Crystal  Space group  Case  Functional  Remark  Result
HgGeSe2  #31  -2.4% isotropic strain within the (001) plane  GGA-PBEsol  doubtful  strain energy 4.600 meV atom⁻¹
MgZn3O4  Amm2  -3% uniaxial strain along [010]  WC  -  strain energy 3.219 meV atom⁻¹; applied uniaxial stress (σ > 0 for tension) -2.864 GPa
Hf2Zr2C3N  R-3m  +1.6% biaxial strain in the (10-10) plane, other dimensions held  PET-OMat-S (machine-learned potential)  -  strain energy 10.92 meV atom⁻¹; direction-averaged in-plane stress σ_ip (positive for tension) 8.361 GPa
In8P5As3  Pm  +2.4% uniaxial strain along [100], other dimensions held  GFN1-xTB (tight binding)  -  strain energy 5.358 meV atom⁻¹; applied uniaxial stress (σ > 0 for tension) 2.608 GPa
HfWTi2O8  C222  +3% biaxial strain in the (001) plane  PET-OMat-S (machine-learned potential)  -  strain energy 12.41 meV atom⁻¹; direction-averaged in-plane stress σ_ip (positive for tension) 5.197 GPa
Si4GeC3  #215  -2% axial strain in the [111] direction  MACE-MPA-0 (machine-learned potential)  -  strain energy 4.087 meV atom⁻¹; applied uniaxial stress (σ > 0 for tension) -5.070 GPa
Bi2S3  R-3m  -1% uniaxial strain along [11-20]  CHGNet 0.3.0+D3(BJ) (machine-learned potential)  -  strain energy 0.044 meV atom⁻¹; applied uniaxial stress (σ > 0 for tension) 0.000 GPa
HfCoNiSi2  I-4m2  -0.75% biaxial strain in the (100) plane  PET-OMat-S (machine-learned potential)  -  strain energy 1.356 meV atom⁻¹; direction-averaged in-plane stress σ_ip (positive for tension) -2.130 GPa
Pd2GeSi  #4  +1.2% isotropic strain within the (001) plane  PET-OMat-S (machine-learned potential)  -  strain energy 1.207 meV atom⁻¹; direction-averaged in-plane stress σ_ip (positive for tension) 1.106 GPa
TbAs  Fm-3m  +0.5% uniaxial strain along [110]  MACE-MPA-0 (machine-learned potential)  -  strain energy 0.213 meV atom⁻¹; applied uniaxial stress (σ > 0 for tension) 0.546 GPa
Se5S  #1  +1% axial strain in the [001] direction  r2SCAN+D3(BJ)  -  strain energy 0.185 meV atom⁻¹; applied uniaxial stress (σ > 0 for tension) 0.247 GPa
Fe2O3  R-3c  -1% uniaxial strain along [11-20]  rigid-ion Morse (force field)  -  strain energy 0.849 meV atom⁻¹; applied uniaxial stress (σ > 0 for tension) -2.848 GPa
Ge7Si9  Pm  -2.4% biaxial strain in the (010) plane  PET-OMat-S (machine-learned potential)  -  strain energy 13.61 meV atom⁻¹; direction-averaged in-plane stress σ_ip (positive for tension) -4.235 GPa
SnSiGe2  #115  -3% axial strain in the [100] direction  GGA-PBE  -  strain energy 7.073 meV atom⁻¹; applied uniaxial stress (σ > 0 for tension) -2.989 GPa
Ti8Al4CN3  #164  ε_biax = +2% in the (0001) plane, all other strains zero  CHGNet 0.3.0 (machine-learned potential)  -  strain energy 10.02 meV atom⁻¹; direction-averaged in-plane stress σ_ip (positive for tension) 5.543 GPa
Li8HfO6  R-3  -2.4% biaxial strain in the (11-20) plane  GGA-PBEsol  -  strain energy 7.129 meV atom⁻¹; direction-averaged in-plane stress σ_ip (positive for tension) -5.383 GPa
HfZrCN  #156  -1.2% axial strain in the [1-100] direction  PET-OMat-S (machine-learned potential)  -  strain energy 2.067 meV atom⁻¹; applied uniaxial stress (σ > 0 for tension) -4.569 GPa
zinc-blende GaAs  F-43m  -3% biaxial strain in the (001) plane  GGA-PBE  -  strain energy 15.40 meV atom⁻¹; direction-averaged in-plane stress σ_ip (positive for tension) -3.543 GPa
CuAu-ordered Ga2AsSb  #115  +1% axial strain in the [001] direction  PW91  -  strain energy 0.539 meV atom⁻¹; applied uniaxial stress (σ > 0 for tension) 0.636 GPa
In4Te2SeS  #156  [0001], [1-100] shear strain component = +2.25%  PET-MAD-S 1.6+D3(BJ) (machine-learned potential)  -  strain energy 0.413 meV atom⁻¹; shear stress 0.195 GPa
Hf2Zr3TaN6  #156  -3% isotropic strain within the (0001) plane  SevenNet-l3i5 (machine-learned potential)  -  strain energy 35.83 meV atom⁻¹; direction-averaged in-plane stress σ_ip (positive for tension) -17.10 GPa
Pb3ZrTi2O9  #25  -1.5% isotropic strain within the (010) plane  PET-OMat-S+D3(BJ) (machine-learned potential)  -  strain energy 3.277 meV atom⁻¹; direction-averaged in-plane stress σ_ip (positive for tension) -2.731 GPa
TiNb2CN2  #156  -1.2% axial strain in the [11-20] direction  SevenNet-l3i5 (machine-learned potential)  -  strain energy 1.366 meV atom⁻¹; applied uniaxial stress (σ > 0 for tension) -3.432 GPa
kesterite-type Cu2ZnSnS4  -  -0.8% isotropic strain within the (001) plane  GGA-PBEsol  -  strain energy 0.766 meV atom⁻¹; direction-averaged in-plane stress σ_ip (positive for tension) -0.699 GPa